First-principles data

ordered PbGe$_{0.5}$Si$_{4.5}$ in P3m1 by HSE12 => cell volume per atom 22.9 Å3/atom
AlAsSiS in P3m1 by rev-vdW-DF2 => bulk modulus B$_{0}$ 33 GPa
Mn$_{3}$Pb in P4mm, at the lattice parameters of Mn$_{3}$Sn by PBEsol => electronic DOS in a window of about ±0.4 eV centered on the Fermi energy 0.903 states/eV per atom, highest zone-center phonon frequency of the computed cell 277.3 cm^-1, maximum atom-resolved spin moment 2.710 μB
In4AlAs3Sb2 in R3m, +0.75% biaxial strain in the (0001) plane by r2SCAN => electronic DOS in a window of about ±0.2 eV centered on the Fermi energy 0.031 states/eV per atom, E(ε) − E(0) 1.139 meV/atom, average of the two in-plane principal stresses (tension taken as positive) 0.801 GPa
rhombohedral bismuth in R$\bar{3}$m, +1.5% strain applied along the [1$\bar{1}$00] axis by LDA => lowest optical phonon frequency at Γ (imaginary shown as negative) 50.68 cm^-1
BaFe$_{2}$PAs in I4mm, +1.5% strain applied along the [100] axis by HSE06 => calculated E$_{gap}$ 0.00 eV
In$_{3}$Al$_{2}$N$_{4}$Sb in R3m by r2SCAN => ΔE$_{f}$ -0.43 eV atom⁻¹
MgPbSSe in R3m by PET-OMAD-S (machine-learned potential) => cell volume per atom 22.8 Å3/atom
Ga$_{3}$PAsSb in Cm, at the lattice parameters of Al$_{3}$PAsSb by evGW0@r2SCAN => calculated smallest direct gap 1.343 eV
LaCoAl$_{5}$ in P4/mmm, under 3 GPa pressure by r2SCAN => unit-cell parameter a 4.234 angstrom, unit-cell edge length c 6.980 angstrom, calculated density 4.417 g cm⁻³, average distance from each atom to its closest neighbor 2.620 angstrom, shortest bond length from Co to its first coordination sphere 2.470 angstrom, distance from Co to its farthest first-shell neighbor 2.470 angstrom
RbKCdTe$_{2}$ in I$\bar{4}$m2 by mBEEF => ΔE$_{f}$ -0.80 eV atom⁻¹
ordered Mg$_{0.6}$Zn$_{0.4}$O in R$\bar{3}$m, under biaxial strain of -0.8% in the (0001) plane by HSE06 => calculated smallest direct gap 4.779 eV
Be2MgCdSe4 in I-4 by PBEsol => ε(0) 9.0
YSeI in Pmmn by HSE06+D3 => distance from I to its farthest first-shell neighbor 3.027 angstrom
LiSrIrH$_{6}$ in F$\bar{4}$3m by SevenNet-l3i5 (machine-learned potential) => stiffness matrix element C11 57.59 GPa, stiffness matrix element C12 24.43 GPa, stiffness matrix element C44 -108.3 GPa
ScGa$_{2}$AlN$_{4}$ in P3m1 by SCAN => conduction-band effective mass 0.24 m₀